Simulation summary

Within MACE-MPA-0 (machine-learned potential), WYN3 [C2/m, no. 12] (remark: doubtful: it relaxed to a cell whose proportions differ from the given one's by over 8%) is found to have a shear modulus (Hill average) of 45.54 GPa, a Young's modulus (Hill average) of 121.9 GPa, a Poisson's ratio (Hill average) of 0.338, a longitudinal speed of sound in a polycrystal of 5.154 km/s, a transverse speed of sound in a polycrystal of 2.549 km/s and an elastic Debye temperature of 346.1 K.

Within MACE-MPA-0 (machine-learned potential), TlPdF3 [Pm-3m] is found to have a shear modulus (Hill average) of 19.85 GPa, a Young's modulus (Hill average) of 54.02 GPa, an elastic constant C11 of 108.6 GPa, an elastic constant C12 of 42.42 GPa, an elastic constant C44 of 13.93 GPa and a Poisson's ratio (Hill average) of 0.360.

Within PET-OMat-S (machine-learned potential), RuNaS2 [P-3m1, no. 164] is found to have a shear modulus (Hill average) of 18.56 GPa, a Young's modulus (Hill average) of 50.64 GPa, an elastic constant C11 of 85.55 GPa, an elastic constant C12 of 60.96 GPa, an elastic constant C13 of 44.18 GPa and an elastic constant C33 of 89.04 GPa.

LaPd4Ga [Cmmm] was studied in PET-OMat-S (machine-learned potential), where its shear modulus (Hill average) equals 41.22 GPa, its Young's modulus (Hill average) equals 110.9 GPa, its Poisson's ratio (Hill average) equals 0.345, its longitudinal speed of sound in a polycrystal equals 4.298 km/s, its transverse speed of sound in a polycrystal equals 2.089 km/s and its elastic Debye temperature equals 263.8 K.

Ga2Mn2Sm [I4/mmm, no. 139] was studied in SevenNet-0 (machine-learned potential) (remark: not the ground state), where its shear modulus (Hill average) equals 17.46 GPa, its Young's modulus (Hill average) equals 48.76 GPa, its elastic constant C11 equals 80.57 GPa, its elastic constant C12 equals 77.19 GPa, its elastic constant C13 equals 68.32 GPa and its elastic constant C33 equals 124.6 GPa.

Within r2SCAN, MnLa2CaO6 [R-3, no. 148] is found to have a shear modulus (Hill average) of 54.25 GPa, a Young's modulus (Hill average) of 144.1 GPa, an elastic constant C11 of 241.7 GPa, an elastic constant C12 of 97.50 GPa, an elastic constant C13 of 86.15 GPa and an elastic constant C33 of 235.7 GPa.

Within PET-OMat-S (machine-learned potential), TaMoNiAl9 [R3] is found to have a shear modulus (Hill average) of 66.98 GPa, a Young's modulus (Hill average) of 170.1 GPa, an elastic constant C11 of 191.0 GPa, an elastic constant C12 of 87.83 GPa, an elastic constant C13 of 74.62 GPa and an elastic constant C33 of 257.2 GPa.

Ti2TaCr [P4/mmm] was studied in MACE-MPA-0 (machine-learned potential), where its shear modulus (Hill average) equals 37.51 GPa, its Young's modulus (Hill average) equals 104.0 GPa, its elastic constant C11 equals 214.1 GPa, its elastic constant C12 equals 101.0 GPa, its elastic constant C13 equals 122.8 GPa and its elastic constant C33 equals 254.8 GPa.

Within PET-OMat-S (machine-learned potential), PtCo6Rh [P-6m2, no. 187] is found to have a shear modulus (Hill average) of 85.58 GPa, a Young's modulus (Hill average) of 205.0 GPa, an elastic constant C11 of 223.2 GPa, an elastic constant C12 of 64.83 GPa, an elastic constant C13 of 41.76 GPa and an elastic constant C33 of 276.2 GPa.

Within EAM (force field), Ni3Zr5 [P4/mmm, no. 123] is found to have a shear modulus (Hill average) of 46.19 GPa, a Young's modulus (Hill average) of 122.6 GPa, an elastic constant C11 of 152.5 GPa, an elastic constant C12 of 91.45 GPa, an elastic constant C13 of 105.3 GPa and an elastic constant C33 of 158.9 GPa.

I-WCu2S4 was studied in rev-vdW-DF2, where its shear modulus (Hill average) equals 20.19 GPa, its Young's modulus (Hill average) equals 49.39 GPa, its elastic constant C11 equals 114.8 GPa, its elastic constant C12 equals 12.82 GPa and its elastic constant C13 equals 11.50 GPa.

Within PET-OMat-S (machine-learned potential), Hf3Fe2Si4 [C2/m, no. 12] is found to have a shear modulus (Hill average) of 89.13 GPa, a Young's modulus (Hill average) of 226.8 GPa, a Poisson's ratio (Hill average) of 0.273, a longitudinal speed of sound in a polycrystal of 5.543 km/s, a transverse speed of sound in a polycrystal of 3.100 km/s and an elastic Debye temperature of 415.6 K.

Within SevenNet-0 (machine-learned potential), HfTi5Sn2O [Cm] is found to have a shear modulus (Hill average) of 27.29 GPa, a Young's modulus (Hill average) of 76.13 GPa, a Poisson's ratio (Hill average) of 0.395, a longitudinal speed of sound in a polycrystal of 4.608 km/s, a transverse speed of sound in a polycrystal of 1.919 km/s and an elastic Debye temperature of 252.8 K.

Within PET-OMat-S (machine-learned potential), Ga2Al3PAs4 [Imm2] is found to have a shear modulus (Hill average) of 40.77 GPa, a Young's modulus (Hill average) of 101.6 GPa, a Poisson's ratio (Hill average) of 0.246, a Vickers hardness (empirical estimate) of 6.156 GPa, a longitudinal speed of sound in a polycrystal of 5.523 km/s and a transverse speed of sound in a polycrystal of 3.205 km/s.

Ag3Pt [Pm-3m, no. 221] was studied in PET-OMAD-S (machine-learned potential), where its shear modulus (Hill average) equals 43.09 GPa, its Young's modulus (Hill average) equals 117.6 GPa, its energy relative to the I4/mmm structure equals -10.00 meV/atom, its Poisson's ratio (Hill average) equals 0.364, its longitudinal speed of sound in a polycrystal equals 3.882 km/s and its transverse speed of sound in a polycrystal equals 1.793 km/s.

VSn2 [Fddd] was studied in PET-OMat-S (machine-learned potential), where its shear modulus (Hill average) equals 49.35 GPa, its Young's modulus (Hill average) equals 124.6 GPa, its Poisson's ratio (Hill average) equals 0.262, its longitudinal speed of sound in a polycrystal equals 4.433 km/s, its transverse speed of sound in a polycrystal equals 2.517 km/s and its elastic Debye temperature equals 304.4 K.